At the r2SCAN meta-GGA level, an O atom (bonded to 1 In, 1 Ga and 1 Zn; 3.92 Å from the defect) at interstitial H (charge -1; as a hydroxyl; nearest metals In at 2.5 Å, Zn at 2.6 Å, In at 2.6 Å, Ga at 2.8 Å and Zn at 2.8 Å) in a-InGaZnO4 (cooling rate 3 K/ps) (remark: such values missed their lab check; a learned potential made the glass; it may ionize in a larger cell; metals trap two of the electrons, and in HSE06 such forms are almost never as stable as charge +1) shows a quadrupole coupling C_Q of ¹⁷O of 5.31 MHz and a field-gradient asymmetry η of 0.71.